Simulation summary

| compound | space group | system | method | calculated band gap Eg [eV] |
|---|---|---|---|---|
| Cs2BaCd2Se4 | C2/m | +2.4% uniaxial strain along [100] | BEEF-vdW | 1.37 |